DFT results

compound & space group & case & method & ΔEf [eV atom⁻¹] \\
\hline
BiCs3SbBr9 & P3m1 & - & DFT-PBEsol & -1.4 \\
Sn2Pt2S3Se5 & - & sheet & PET-OMat-S (machine-learned potential) & -0.4 \\